compound & space group & functional & remark & E$_{mix}$ (ref. SrCa$_5$Se$_6$ and SrCd$_5$Se$_6$, both C2/m) [meV atom⁻¹] \\
\hline
Cd$_3$Ca$_2$SrSe$_6$ & C2 & N12-SX & doubtful: it includes the strain energy of another functional's geometry & 20.11 \\
SrCaCd4Se6 & C2 & PBEsol & doubtful: the cell and its end members may not have kept one structure & 15.75 \\
CdCa$_4$SrSe$_6$ & C2/m & PBEsol & doubtful: the cell and its end members may not have kept one structure & 18.32 \\